crystal, symmetry, system, theory, remark, "orbital contribution to the transverse MR ratio (3-axis avg., B·λ = 100 T·nm) [%]", "orbital contribution to the transverse MR ratio (3-axis avg., B·λ = 1000 T·nm) [%]", orbital Δρ∥/ρ0 averaged over three axes at Bℓ = 100 T·nm [%], orbital Δρ∥/ρ0 averaged over three axes at Bℓ = 1000 T·nm [%]
MgZr2, R-3m, r2SCAN structure, HSE06 + Boltzmann transport with a constant mean free path, not checked against measurements, 0.58, 33, 0.52, 25
NiTe, R-3m, r2SCAN structure, r²SCAN + Boltzmann transport with a constant mean free path, "not checked against measurements; without dispersion, so weakly bound layers or chains may lie too far apart", 0.57, 20, 0.23, 8.2
PdAsSe, P213, r2SCAN structure, r²SCAN+SOC + Boltzmann transport with a constant mean free path, not checked against measurements, 1.7, 45, 0.57, 13
TiPdGe, Pnma, "r2SCAN structure, axes b < a < c", LAK + Boltzmann transport with a constant mean free path, "not checked against measurements; its Fermi surface is small, so slight doping could change this greatly", 6.0, 210, 0.95, 17
AuInLi2, F-43m, r2SCAN structure, r²SCAN+SOC + Boltzmann transport with a constant mean free path, not checked against measurements, 0.34, 16, 0.24, 9.2
C15 Ir2Sc, Fd-3m, r2SCAN structure, r²SCAN + Boltzmann transport with a constant mean free path, not checked against measurements; the lattice has imaginary phonons at 295 K in one or more functionals, 4.4, 93, 1.3, 18
LaRhSi, P213, r2SCAN structure, HSE06 + Boltzmann transport with a constant mean free path, not checked against measurements, 0.59, 39, 0.26, 11
C2Lu2Re, Pnma, "r2SCAN structure, axes b < a < c", r²SCAN+SOC + Boltzmann transport with a constant mean free path, not checked against measurements, 2.0, 45, 0.45, 11